SrCaHf2N4 in P4mm (+1.6% biaxial strain in the (001) plane) was studied in r²SCAN+D3(BJ), where its theoretical VBM–CBM gap equals 1.95 eV.
orthorhombic SiS2 in Ibam (+1.5% uniaxial strain along [100]) was studied in TASK, where its theoretical VBM–CBM gap equals 4.27 eV.
tetragonal antiperovskite Li2HOCl was studied in HSE06+D3(BJ), where its theoretical VBM–CBM gap equals 7.18 eV.
Within HISS, rhombohedral AgCuF6 in R-3 (biaxially strained by -1.2% in the (11-20) plane) is found to have a theoretical VBM–CBM gap of 3.59 eV.
ZrAgZn2 in F-43m was studied in DFT (r2SCAN), where its theoretical VBM–CBM gap equals 0.00 eV.
tetragonal HfGe2SiO8 in I-4m2 was studied in hybrid DFT (HSE06), where its theoretical VBM–CBM gap equals 3.57 eV.
Within DFT-PBEsol, tetragonal BePbN2 in I-42d (keeping the BeGeN2 lattice) is found to have a theoretical VBM–CBM gap of 0.46 eV.
full-Heusler TiFe2Sn was studied in hybrid DFT (HSE06), where its theoretical VBM–CBM gap equals 1.62 eV.